First-principles data

1. transition state for the gas-phase addition reaction WO2Cl2 + N2H4 → WO(NH2NH)(OH)Cl2, singlet pathway: ωB97X-D3(BJ) r_H–N (breaking bond) 1.31 angstrom, Mayer bond order (MBO) of the H–N bond being broken 0.40, r(W–N) for the bond being formed 2.16 angstrom, Mayer bond order (MBO) of the W–N bond being formed 0.95, r(H–O) for the bond being formed 1.19 angstrom, Mayer bond order (MBO) of the H–O bond being formed 0.51